Computed values

Cs2UHfS6 (space group R-3m)
functional: r2SCAN+rVV10
volume: 28.2 Å^3/atom

TaNi2B4 (space group Immm)
functional: r²SCAN
volume: 8.6 Å^3/atom

La4AuIn3 (space group P4/mmm)
functional: r²SCAN
volume: 29.9 Å^3/atom

TiF4 (space group I4/mmm)
functional: r2SCAN+rVV10
volume: 11.8 Å^3/atom

Sr2CoCuP2 (space group P-6m2)
functional: r²SCAN
volume: 20.8 Å^3/atom

Sc5Ir2Sn4 (space group Pbam)
functional: r²SCAN
volume: 20.5 Å^3/atom

Ba6PdS5 (space group C2/m)
functional: r2SCAN+rVV10
volume: 32.8 Å^3/atom

VGa (space group P4/mmm)
functional: r²SCAN
volume: 14.4 Å^3/atom

Ca2Pt3AlGe4 (space group P-4m2)
functional: r²SCAN
volume: 18.8 Å^3/atom

SrMg5Ir2 (space group Immm)
functional: r²SCAN
volume: 22.1 Å^3/atom

Sr4AlSn3 (space group Pmm2)
functional: r²SCAN
volume: 34.5 Å^3/atom

BaLa2Au6 (space group P6/mmm)
functional: r²SCAN
volume: 25.4 Å^3/atom